Simulation summary

Within r2SCAN meta-GGA, GaPd6Ba2B in R-3m is found to have a partial DOS of Ba 5d states at EF per eV and Ba atom of 0.34, a partial DOS of Pd 4d states at EF per eV and Pd atom of 0.19, a partial DOS of Ga 4s states at EF per eV and Ga atom of 0.049, a partial DOS of Ga 4p states at EF per eV and Ga atom of 0.50 and a partial DOS of B 2p states at EF per eV and B atom of 0.88.
Within r2SCAN meta-GGA, ZnIrNi2 in Cmmm is found to have a partial DOS of Ni 3d states at EF per eV and Ni atom of 0.82, a partial DOS of Ir 5d states at EF per eV and Ir atom of 1.07 and a partial DOS of Zn 3d states at EF per eV and Zn atom of 0.013.
Sr3CaSn12 in P4/mmm was studied in r2SCAN meta-GGA, where its partial DOS of Sr 4d states at EF per eV and Sr atom equals 0.19, its partial DOS of Ca 3d states at EF per eV and Ca atom equals 0.16, its partial DOS of Sn 5s states at EF per eV and Sn atom equals 0.024 and its partial DOS of Sn 5p states at EF per eV and Sn atom equals 0.22.
Within r2SCAN meta-GGA, HfW2Mn9 in R-3m is found to have a partial DOS of Hf 5d states at EF per eV and Hf atom of 0.57, a partial DOS of W 5d states at EF per eV and W atom of 1.04 and a partial DOS of Mn 3d states at EF per eV and Mn atom of 0.77.
Within r²SCAN+U, SrCoIrO6 in P312 is found to have a partial DOS of Sr 4d states at EF per eV and Sr atom of 0.040, a partial DOS of Co 3d states at EF per eV and Co atom of 0.23, a partial DOS of Ir 5d states at EF per eV and Ir atom of 0.67 and a partial DOS of O 2p states at EF per eV and O atom of 0.20.
SnGa4Zn3Ba2 in P-4m2 was studied in r2SCAN meta-GGA, where its partial DOS of Ba 5d states at EF per eV and Ba atom equals 0.46, its partial DOS of Zn 3d states at EF per eV and Zn atom equals 0.013, its partial DOS of Ga 4s states at EF per eV and Ga atom equals 0.042, its partial DOS of Ga 4p states at EF per eV and Ga atom equals 0.48, its partial DOS of Sn 5s states at EF per eV and Sn atom equals 0.048 and its partial DOS of Sn 5p states at EF per eV and Sn atom equals 0.23.
Within r2SCAN meta-GGA, Zn6Au4Sc in P-6m2 is found to have a partial DOS of Sc 3d states at EF per eV and Sc atom of 1.12, a partial DOS of Au 5d states at EF per eV and Au atom of 0.066 and a partial DOS of Zn 3d states at EF per eV and Zn atom of 0.006.
Within r2SCAN meta-GGA, AlIn2Sr3 in Pnma is found to have a partial DOS of Sr 4d states at EF per eV and Sr atom of 0.40, a partial DOS of In 5s states at EF per eV and In atom of 0.016, a partial DOS of In 5p states at EF per eV and In atom of 0.74 and a partial DOS of Al 3p states at EF per eV and Al atom of 0.25.
Ba3SnP3 in Pnma was studied in r²SCAN+rVV10, where its partial DOS of Ba 5d states at EF per eV and Ba atom equals 0.045, its partial DOS of Sn 5s states at EF per eV and Sn atom equals 0.078, its partial DOS of Sn 5p states at EF per eV and Sn atom equals 0.076 and its partial DOS of P 3p states at EF per eV and P atom equals 0.049.
Within r2SCAN meta-GGA, Pd7In in I4/mmm is found to have a partial DOS of Pd 4d states at EF per eV and Pd atom of 1.26, a partial DOS of In 5s states at EF per eV and In atom of 0.13 and a partial DOS of In 5p states at EF per eV and In atom of 0.18.
Within r²SCAN+rVV10, Ni2TaSe6 in C2/m is found to have a partial DOS of Ni 3d states at EF per eV and Ni atom of 0.36, a partial DOS of Ta 5d states at EF per eV and Ta atom of 0.47 and a partial DOS of Se 4p states at EF per eV and Se atom of 0.30.
Within r2SCAN meta-GGA, Ga2Ag8Cu in C2/m is found to have a partial DOS of Cu 3d states at EF per eV and Cu atom of 0.080, a partial DOS of Ag 4d states at EF per eV and Ag atom of 0.048, a partial DOS of Ga 4s states at EF per eV and Ga atom of 0.10 and a partial DOS of Ga 4p states at EF per eV and Ga atom of 0.50.
Within r2SCAN meta-GGA, Ir2In2Ga in Immm is found to have a partial DOS of Ir 5d states at EF per eV and Ir atom of 0.44, a partial DOS of In 5s states at EF per eV and In atom of 0.045, a partial DOS of In 5p states at EF per eV and In atom of 0.23, a partial DOS of Ga 4s states at EF per eV and Ga atom of 0.047 and a partial DOS of Ga 4p states at EF per eV and Ga atom of 0.14.
Tl9ThTe6 in I4/m was studied in r²SCAN+rVV10, where its partial DOS of Tl 6s states at EF per eV and Tl atom equals 0.032, its partial DOS of Tl 6p states at EF per eV and Tl atom equals 0.44, its partial DOS of Th 6d states at EF per eV and Th atom equals 1.05, its partial DOS of Th 5f states at EF per eV and Th atom equals 0.23, its partial DOS of Te 5s states at EF per eV and Te atom equals 0.061 and its partial DOS of Te 5p states at EF per eV and Te atom equals 0.079.
Within r2SCAN meta-GGA, Sc5CuS4 in C2/m is found to have a partial DOS of Cu 3d states at EF per eV and Cu atom of 0.078, a partial DOS of Sc 3d states at EF per eV and Sc atom of 0.64 and a partial DOS of S 3p states at EF per eV and S atom of 0.061.
Within r2SCAN meta-GGA, Mn2FeIr in I-4m2 is found to have a partial DOS of Mn 3d states at EF per eV and Mn atom of 0.25, a partial DOS of Fe 3d states at EF per eV and Fe atom of 0.53 and a partial DOS of Ir 5d states at EF per eV and Ir atom of 0.22.
La2Zn5Ge in Cmcm was studied in r2SCAN meta-GGA, where its partial DOS of La 5d states at EF per eV and La atom equals 0.91, its partial DOS of La 4f states at EF per eV and La atom equals 0.10, its partial DOS of Zn 3d states at EF per eV and Zn atom equals 0.009, its partial DOS of Ge 4s states at EF per eV and Ge atom equals 0.009 and its partial DOS of Ge 4p states at EF per eV and Ge atom equals 0.24.
Ru5NbZr2B2 in P4/mbm was studied in r2SCAN meta-GGA, where its partial DOS of Zr 4d states at EF per eV and Zr atom equals 0.22, its partial DOS of Nb 4d states at EF per eV and Nb atom equals 0.22, its partial DOS of Ru 4d states at EF per eV and Ru atom equals 0.24 and its partial DOS of B 2p states at EF per eV and B atom equals 0.12.
Rh6Ca3Ge5 in Pmmn was studied in r2SCAN meta-GGA, where its partial DOS of Ca 3d states at EF per eV and Ca atom equals 0.23, its partial DOS of Rh 4d states at EF per eV and Rh atom equals 0.32, its partial DOS of Ge 4s states at EF per eV and Ge atom equals 0.028 and its partial DOS of Ge 4p states at EF per eV and Ge atom equals 0.32.
Within r2SCAN meta-GGA, Y2PtB10 in Pbam is found to have a partial DOS of Y 4d states at EF per eV and Y atom of 0.32, a partial DOS of Pt 5d states at EF per eV and Pt atom of 0.19 and a partial DOS of B 2p states at EF per eV and B atom of 0.081.
Pt3VY2Si4 in P-4m2 was studied in r2SCAN meta-GGA, where its partial DOS of Y 4d states at EF per eV and Y atom equals 0.30, its partial DOS of V 3d states at EF per eV and V atom equals 0.59, its partial DOS of Pt 5d states at EF per eV and Pt atom equals 0.087 and its partial DOS of Si 3p states at EF per eV and Si atom equals 0.13.
NiYSrSe3 in C2/m was studied in r2SCAN meta-GGA, where its partial DOS of Sr 4d states at EF per eV and Sr atom equals 0.023, its partial DOS of Y 4d states at EF per eV and Y atom equals 0.10, its partial DOS of Ni 3d states at EF per eV and Ni atom equals 0.98 and its partial DOS of Se 4p states at EF per eV and Se atom equals 0.073.
Within r2SCAN meta-GGA, TiZrHf in P-6m2 is found to have a partial DOS of Hf 5d states at EF per eV and Hf atom of 0.57, a partial DOS of Zr 4d states at EF per eV and Zr atom of 0.71 and a partial DOS of Ti 3d states at EF per eV and Ti atom of 0.95.
Ce3Pt3InSn2 in Amm2 was studied in r2SCAN meta-GGA, where its partial DOS of Sn 5p states at EF per eV and Sn atom equals 0.14.